r²SCAN+rVV10 predicts that orthorhombic Hf2Zr2Ti in Cmcm (partner: GaN(10-10), face: (0 1 0)) has a work of adhesion to GaN(10−10) by r2SCAN+rVV10 of 3.94 J/m², a wetting ratio with GaN(10−10) by r2SCAN+rVV10 of 0.96 and an energy of the interface with GaN(10−10) by r2SCAN+rVV10 of 0.19 J/m².

r²SCAN+rVV10 predicts that ZrTi2Ni in Cmcm has a work of adhesion to GaN(10−10) by r2SCAN+rVV10 of 3.27 J/m², an energy of the interface with GaN(10−10) by r2SCAN+rVV10 of 1.15 J/m² and a wetting ratio with GaN(10−10) by r2SCAN+rVV10 of 0.70.